Calculated properties

Task: estimate the r2SCAN+rVV10 result for one triplet O2 molecule in low-density SiO$_{2}$ glass (min.-energy site, 1 cell, d(center–nearest atom) = 3.25 Å in pristine glass, min. contact d(O···O) = 3.19 Å) (remark: not checked against measurements; the glass is a bond-switching model; the search can miss sites where the gas takes an electron or reacts).
Answer: solution energy (from the free gas, negative if bound) -0.27 eV and zero-point correction to the solution energy 0.02 eV